Q: What does r2SCAN molecular dynamics give for one impact of a neutral 25 eV Ar atom on fluorinated monoclinic HfO2(-111), with 18.3 F per nm², after adding 3.1 HF per nm² (incident along the normal, on a line that passes 1.60 Å from F 2.5 Å below the top and 0.76 Å from F 3.6 Å below the top, slab at 0 K) (remark: the total energy wasn't well conserved; one trajectory, not a mean)?
A: The kinetic energy of the retained atoms at the end of the 426 fs run is 6.31 eV, the final potential energy gain after 426 fs is 6.08 eV and the dissipated energy E_diss from damping that mimics the surrounding solid (end of run, 426 fs) is 11.67 eV.

Task: estimate the r2SCAN molecular dynamics result for one impact of a neutral 15 eV Ar atom on rearranged amorphous Si3N4 with F and NH (incident along the normal, aimed at a point 0.1 Å from the highest Si atom, on a line that passes 0.69 Å from F 0.6 Å above the top and 0.10 Å from Si 0.8 Å below the top, slab at 0 K) (remark: one trajectory, not a mean; a learned potential made the glass).
Answer: kinetic energy of the retained atoms at the end of the 324 fs run 4.08 eV, final potential energy gain after 324 fs 4.27 eV and dissipated energy E_diss from damping that mimics the surrounding solid (end of run, 324 fs) 4.81 eV